DFT results

formula  space group  system  theory  remark  result
gas-phase dissociative electron attachment e⁻ + CH2=CMeCOOMe → CH3OC(O)CCH2⁻ + CH3  -  parent molecule: methyl methacrylate  B2GP-PLYP-D3(BJ)//ωB97X-D3(BJ)  not checked against measurements  thermodynamic threshold energy at 0 K 2.60 eV
pristine Si0.5Ge0.5(100) with buckled dimers in a p(2×2) arrangement  -  I atom (bonded to Si of the surface) of reacted SiH2I2 (split into H2ISi (on Ge and Si) and I (on Si)), 0.82 nm⁻² coverage  r2SCAN+rVV10  one random arrangement of the alloy; other products may be lower  adsorbate–surface I–Si bond length 2.49 Å; height above the topmost non-hydrogen atom of the adsorbate-free surface 1.8 Å
orthorhombic Pca2₁ HfO2  -  in-plane cell vectors of the polar phase's (101) plane scaled by -3% biaxial strain, own orientation of lowest energy  r2SCAN+rVV10  -  V per cation 31.99 Å3; mean in-plane stress (tensile positive) -13.6 GPa
methylated amorphous SiO2 (a model of SiOCH), with 2.8 Si-CH3 and 1.4 OH per nm²  -  reaction O-H* + Ru(tmm)(CO)3 → O-Ru(CO)3(tmm·H)* (Ru(tmm)(CO)3 = tricarbonyl(trimethylenemethane)ruthenium) at a full inhibitor layer of (dimethylamino)trimethylsilane (bound by SiMe3(NMe2) + H* → SiC3H9* + C2H7N; 0.7 per nm²), 1.45 nm² cell, gas at 10 Pa  transition-state theory on r2SCAN+rVV10  not checked against measurements; one patch of a glass that a learned potential made; the slab may have a lower form; with estimated vibrations  log10 of the prefactor of the reaction from the adsorbed state in s⁻¹ at 250 °C 13.1; log10 of the rate constant from the adsorbed state in s⁻¹ at 250 °C -4.3
pristine tungsten (110) substrate  -  Si atom (bonded to 3 C and Cl) of intact adsorbed SiMe3Cl, 0.88 nm⁻² coverage  RPBE ΔSCF on r2SCAN+rVV10 geometries  its lab check passed, but had no case like this; at best metastable, as a reacted form is lower; a charge-transfer final state, so the main line may lie higher  Si 2p3/2 core-level binding energy (CLBE, Fermi-level reference, aligned to one measured peak) 101.34 eV
C interstitial near SiO2 on polar-face 4H-SiC  -  3.3 Å into the amorphous SiO2 from interface 1, the Si face, (0001), of 4H-SiC against SiO2, bonded to 1 O + 1 Si at charge +2, bonded to 1 O + 2 Si at charge -2, Fermi level at the VBM of 4H-SiC, against graphite  hybrid DFT (HSE06)  one site in one model; not checked against measurements  E_form(q = +1) 4.12 eV
the gas-phase protolysis ZrF4 + N2H4 → Zr(NH2NH)F3 + HF  -  -  ωB97X-D3(BJ)  -  entropy of activation at 298 K with respect to the free reactants (singlet channel, 1 bar standard state) -148.4 J/(mol K); zero-point energy correction to the activation enthalpy from separated reactants (singlet pathway) 0.8 kJ/mol
substitutional W on an In site near the amorphous Al2O3/amorphous In3GaZn2O8 interface  -  a-In3GaZn2O8 side of interface 1, d = 2.5 Å  DFT (r2SCAN)  one site in one model; one charge is only metastable; the glass itself may hold the carrier; the same calculation in HSE06 missed its lab check  trap energy ET − EV for the +3/+2 transition, with respect to the a-In3GaZn2O8 valence band 1.65 eV
4H-SiC  P63mc  B on C's site next to O on C's site, 4H polytype, charge -1, C1 symmetry, atom: the defect's O, with 2 Si as neighbours  DFT (r2SCAN)  -  ωE (stiffest axis, all other atoms clamped) 838 cm^-1; single-atom vibrational frequency along the axis of intermediate stiffness with all other atoms frozen 406 cm^-1; Einstein-oscillator wavenumber ν̃_E for one atom vibrating along its axis of smallest force constant in an otherwise rigid lattice 325 cm^-1
oxygen vacancy with 2 incorporated fluorine atoms near the interface of amorphous HfO2 on amorphous In3GaZn2O8  -  a-HfO2 side of interface 1, d = 0.1 Å  hybrid DFT (HSE06)  one site in one model  spin-only total magnetic moment of the supercell, charge state +1 1 μ_B; peak single-atom spin from Hirshfeld population analysis, on O, in the +1 charge state 0.82 μ_B
Ca substituting for Al at the (10-14) twin boundary in corundum Al2O3  -  substituting for Al 2.7 Å from the boundary plane, charge -1, one solute atom per 0.67 nm²  DFT (r2SCAN)  not checked against measurements; no finite-size charge correction; the two grains differ in potential  segregation energy relative to a substitutional site in bulk Al2O3 (negative = favorable segregation) -0.29 eV
low-density amorphous InGaZnO4 (5.24 g/cm³)  -  O atom (bonded to 2 In and 2 Ga at 1.84 to 2.44 Å), no defects, quench #8  HSE06 on r2SCAN geometries  such values missed their lab check; a learned potential made the glass  ¹⁷O NMR quadrupolar coupling parameter C_Q 3.84 MHz
WOCl4 + HCOOH → WO(HCOO)Cl3 + HCl (gas-phase protonolysis)  -  -  PBE0-D3(BJ)//ωB97X-D3(BJ)  the same calculation in ωB97M-V missed its lab check on activation energies; the saddle lies below the separated products  Δ‡H at 298 K (singlet PES, referenced to separated reactants) -4.2 kJ/mol
product complex of the gas-phase ligand exchange TiCpCl3 + BH3 → TiHCpCl2 + BH2Cl  -  singlet state  ωB97X-D3(BJ)  -  length of the Ti–Cl bond that is cleaved in the reaction 3.76 Å; Mayer bond order (MBO) of the Ti–Cl bond cleaved during the reaction 0.04; length of the B–H bond that is cleaved in the reaction 1.27 Å; Mayer bond order (MBO) of the B–H bond cleaved during the reaction 0.58; r_Ti–H (bond formed during the reaction) 1.85 Å; Ti–H Mayer BO (bond made in the reaction) 0.36
ferroelectric o-phase (Pca21) Hf0.5Zr0.5O2 (001) layer between two grounded Mo (110) contacts  -  film thickness 8 cation layers, ordered cations, bcc Mo constrained to the film's in-plane lattice, abrupt junctions, one domain, P vs. cubic fluorite, top interface fully Al-substituted in its last cation plane and deficient by 1/2 O per cation of that plane, P toward the bottom electrode  RPBE on r2SCAN+rVV10 geometries  not checked against measurements  Ez in the film (+z along the out-of-plane polarization) -6.9 MV/cm
the reaction Al(CH3)F2* → AlF2* + CH3* on Al/Ir-terminated IrAl(110)  -  -  optB88-vdW//rev-vdW-DF2  this method puts whole depositions too far uphill  reaction energy at infinite separation of the adsorbed species 0.03 eV
Ti(N(CH3)2)2Cp(NH) adsorbed on N/Ti-terminated TiN(100)  -  -  rev-vdW-DF2  some starts fell apart, so it may be short-lived  nearest-neighbour Ti_ads–N_surf distance 1.98 Å; shortest Ti(adsorbate)–Ti(surface) bond length 2.87 Å; nearest-neighbour N_ads–Ti_surf distance 2.01 Å; length of the longest Ti-N bond within the adsorbed species 2.28 Å; intramolecular C–N bond length of the adsorbed species 1.47 Å; length of the longest Ti-C bond within the adsorbed species 2.67 Å
dissociation of adsorbed Ir(cyclo[C(CH2)CHCHCHCH]) into Ir* and cyclo[C(CH2)CHCHCHCH]* on Ir(211)  -  -  harmonic transition-state theory on RPBE//rev-vdW-DF2  -  log10(k1/s⁻¹), forward step, T = 200 °C 0.8; log10(k1/s⁻¹), forward step, T = 300 °C 3.0; log10(k1/s⁻¹), forward step, T = 400 °C 4.5; lg(k_rev/s⁻¹) at 300 °C, site-normalised, unit coverages 6.8
otherwise H-covered Si(001)-2×1  -  reaction H2Se(g) → SeH* + H* (dissociative adsorption) at the two atoms of one dimer (bare Si and bare Si), 2.36 nm² cell  RPBE//r2SCAN+rVV10  not checked against measurements  pre-reaction adsorption energy, negative when bound -0.34 eV; reaction energy relative to the separated reactants -2.27 eV
NbAs  I41md  unsupported (001) film with a thickness of 1.18 nm, made, non-symmetric slab, 8 layers of atoms, niobium-terminated upper face decorated with ordered hydrogen adatoms (8.3 nm⁻²), at 300 K, current parallel to the more resistive <100> axis in the film plane  DFT (r2SCAN)  not checked against measurements; magnetic here, unlike the bulk, perhaps spuriously; functionals differ widely on its moments  Sharvin conductance per unit width with EF shifted by -0.2 eV 4.78 G₀/nm; Sharvin conductance per unit width with EF shifted by -0.1 eV 4.35 G₀/nm; Sharvin conductance per unit width with EF shifted by +0.1 eV 2.76 G₀/nm; Sharvin conductance per unit width with EF shifted by +0.2 eV 2.15 G₀/nm
the reaction Si2H6* → 2 SiH3* on Ru(0001) precovered with 5.9 O per nm²  -  1.02 nm² cell  RPBE//rev-vdW-DF2  -  Ea of the reverse step, with the products adsorbed apart as the reference 0.67 eV; apparent activation energy relative to the gas-phase reactant -2.00 eV
gas-phase reaction Mo(OtBu)6 + H2O → Mo(OH)(OtBu)5 + tBuOH  -  -  ωB97M(2)//PBE0-D3(BJ)  not checked against measurements; the barrier from the reactants' complex may be much higher  ΔH^‡ at 298 K for one step, referenced to isolated reactants 148.3 kJ/mol
sphalerite-type CdTe  -  Pt_Cd center  hybrid DFT (HSE06)  -  highest stable charge state 1 e; lowest stable defect charge state -1 e
Ag(N2) + Cl⁺ + 2e⁻ channel in the electron ionization of gas-phase AgCl(N2)  -  -  PBE0-D3(BJ)//ωB97X-D3(BJ)  not checked against measurements; a ligand is only loosely held, with no true bond  thermodynamic threshold energy at 0 K 16.60 eV
a-InGaO (In:Ga = 1:2)  -  O atom (bonded to 3 Ga; 3.01 Å from the defect) at interstitial H (charge +1; as a hydroxyl; nearest metals Ga at 2.5 Å, Ga at 2.5 Å, Ga at 2.7 Å, Ga at 3.3 Å and Ga at 3.5 Å)  DFT (r2SCAN)  not checked against measurements; a learned potential made the glass; without the cell's charged background, about 0.2 eV higher per unit of positive charge; with the core hole its sign may differ  O 1s BE shift (initial state only) vs. mean O BE of the defect-free film 0.12 eV; initial-state O 1s core-level shift (CLS) from the same atom's binding energy in the pristine structure 0.08 eV
substitutional Mo at the S site in a freestanding 2H-MoS2 monolayer under a tensile biaxial strain of 4%  -  -  dielectric-dependent range-separated hybrid r2SCAN  -  stable defect charge q (EF = midgap) 0.00 e; most positive stable charge state 1 e; lowest thermodynamically stable charge state -1 e
gaseous tetracarbonylnickel (Ni(CO)4)  -  C atom (bonded to O and Ni; one of 4 alike), free molecule  PBEsol ΔSCF on r2SCAN+rVV10 geometries  its lab check passed, but lacked some of these elements  vacuum-referenced C 1s core-level binding energy calibrated against one experimental peak 294.01 eV; C 1s binding energy shift relative to C bonded to 4 H in gas-phase CH4 3.17 eV
single Ru adatom on the Cu(100) surface whose outermost layer is one-quarter Au  -  -  r2SCAN+rVV10  the adatom is metastable, as it's lower once it enters or rearranges the surface; the added element's arrangement is assumed  nearest-neighbor Cu distance at the lowest-energy site 2.42 Å; adatom height at the lowest-energy site, relative to the outermost atom of the clean surface 1.54 Å; q_Bader at the most stable adsorption site 0.11 e; adatom local spin magnetic moment, magnitude, by Hirshfeld analysis at the energetically most favorable site 2.35 μ_B
amorphous SiO2 containing one OH for every six silicon atoms (simulated as Si36O75H6)  -  reaction Si-O + H2 → Si-H + H-O of one molecule with one Si-O bond, one site chosen for a low-lying TS, d(Si–O) = 1.63 Å, ∠Si–O–Si = 138°, 4 O on the attacked Si, 2 Si on the leaving O  PBE0-D3(BJ) on r2SCAN+rVV10 geometries  the glass is a bond-switching model  calculated electronic gap of the cell at k = 0 before the gas molecule enters 8.26 eV; calculated reactant-state energy gap of the cell at the Gamma point (molecule alongside) 8.30 eV; calculated band gap Eg at Γ for the transition structure 8.11 eV; calculated band gap Eg of the simulation cell (Γ point, product) 8.02 eV
the gas-phase dissociation AlH2(NEt2) → AlH2 + NEt2  -  -  r2SCAN-D4//ωB97X-D3(BJ)  not checked against measurements  bond strength (BDE, 0 K) 3.70 eV
amorphous Si40C44H60 (SiC:H, [H] = 42 at.%)  -  reaction Si-CH3 + H2O → Si-OH + CH4 of one molecule with one Si-CH3 bond, at one 1.89 Å bond picked as typical, with the attacked Si bonded to 4 C, and the leaving C to 3 H and 1 Si at angles of 104°, 109° and 122° to the bond, with the molecule beside it, before it reacts  r2SCAN+rVV10  the glass is a bond-switching model  partial charge of the attacked silicon from Bader analysis 2.79 e; Bader charge of the leaving carbon -0.70 e; Bader effective charge of the O atom originating from the molecule -1.24 e; partial charge (Bader) on the transferred H 0.60 e
7.6×10²⁰ cm⁻³ Al-doped SiC (polytype 3C, F-43m, Si-site dopant fraction 1.56%)  -  periodic charge-neutral doping, pristine r2SCAN lattice constants, SOC not included  TASK on r2SCAN geometries  the same calculation in HSE06 missed its lab check  hole conductivity effective mass 0.716 m₀; bare plasma frequency ωp 1.21 eV